Simulation summary

Ba2Ca2BiTe2Br [I4/mmm] by r2SCAN (remark: doubtful: the cell and its end members may not have kept one structure) → ΔH_mix relative to Ba₄BiTe₂Br (I4/mmm) and Ca₄BiTe₂Br (I4/mmm) 65.78 meV/atom